{"formula": "Hf2InN", "sg": "R-3m", "case": "ε = +2% along [11-20], all other strain components zero", "xc": "PET-OMat-S (machine-learned potential)", "E(ε) − E(0) [meV per atom]": 4.862, "uniaxial stress σ (positive in tension) [GPa]": 4.508}